unsupported (111) nanosheet comprising 6 cationic layers of orthorhombic Pca21-Hf$_{0.5}$Zr$_{0.5}$O$_2$, polar axis c, Hf and Zr in alternating planes, 1×2 cell, with 2 OH⁻ on the positive face and 2 H⁺ on the negative face, doped with 2 La for Hf and 1 O vacancy per 91 Å² cell, dopants in the outermost cation layer at the negative face by one-shot HSE06 on r2SCAN+rVV10 orbitals and geometries (remark: the same calculation in r2SCAN+rVV10 missed its lab check; includes a lasting rearrangement of the host) → segregation energy relative to the film center (negative if favorable) -1.837 eV per La